Simulation summary

monoclinic tungsten dioxide
functional: r²SCAN
magnetic moment: 0.00 Bohr magnetons per atom